orthorhombic Au₂O₃ [No. 43] / GLLB-SC (remark: doubtful) / hole effective mass (harmonic mean over directions): 1.674 mₑ
cubic SrCl₂ / DFT-PBEsol / hole effective mass (harmonic mean over directions): 1.006 mₑ
orthorhombic MgGeN₂ [No. 33], (001) in-plane biaxial strain of -3% / DFT (LDA) / hole effective mass (harmonic mean over directions): 0.668 mₑ / energy relative to the unstrained structure: 24.77 meV per atom / average of the two in-plane principal stresses (tension taken as positive): -11.83 GPa
rhombohedral ordered Mg₀.₅Zn₀.₅SnO₃ [No. 146] / PBE+U (remark: doubtful) / hole effective mass (harmonic mean over directions): 2.535 mₑ
Ge3Si5 [Cm], +1.5% uniaxial strain along [100] / DFT (LDA) (remark: doubtful: the gap is so narrow that the bands may be inverted) / hole effective mass (harmonic mean over directions): 0.144 mₑ
InGa2BN4 [Pm] / optB88-vdW / hole effective mass (harmonic mean over directions): 0.396 mₑ
ZnO / DFT-PBEsol / hole effective mass (harmonic mean over directions): 0.391 mₑ / G_VRH: 40.72 GPa / Young's modulus E in the Hill approximation: 111.8 GPa / elastic stiffness coefficient c11: 204.7 GPa / elastic stiffness coefficient c12: 124.4 GPa; vs observed: hole mass 0.59 m_e (overall value), shear modulus 46 GPa (wurtzite, Voigt average from measured single-crystal stiffnesses), Young's modulus 123.5 GPa (ceramic, pore-free), C11 206 GPa (wurtzite, 298 K), C12 120 GPa (zincite, single crystal, 298 K)
cubic SnO₂ [No. 227] / DFT-r2SCAN (remark: doubtful) / hole effective mass (harmonic mean over directions): 3.175 mₑ
trigonal PbZnSe₂ [No. 156] / rev-vdW-DF2 / hole effective mass (harmonic mean over directions): 0.538 mₑ
monoclinic In₂Ga₃AlN₆ [No. 8], (001) in-plane biaxial strain of -1.5% / DFT-PBEsol / hole effective mass (harmonic mean over directions): 0.366 mₑ / energy relative to the unstrained structure: 5.420 meV per atom / average of the two in-plane principal stresses (tension taken as positive): -4.585 GPa
In2ClI [Amm2], +2.4% biaxial strain in the (001) plane / GLLB-SC / hole effective mass (harmonic mean over directions): 0.359 mₑ
rhombohedral Sc₂MgO₄ [No. 160] / DFT (LDA) / hole effective mass (harmonic mean over directions): 1.003 mₑ
cubic SrTiO3 [Pm-3m] / rSCAN (remark: doubtful) / hole effective mass (harmonic mean over directions): 1.173 mₑ
tetragonal ScH₂F [No. 123] / DFT-r2SCAN / hole effective mass (harmonic mean over directions): 0.681 mₑ
monoclinic K₂Sn₂Se₅ [No. 15], pressurized to 4.5 GPa / mBJ+SOC (remark: doubtful: the k-points may have missed a band edge, or a crossing of bands) / hole effective mass (harmonic mean over directions): 0.980 mₑ
tetragonal ScLuIn₂O₆ [No. 121] / DFT-PBEsol / hole effective mass (harmonic mean over directions): 0.785 mₑ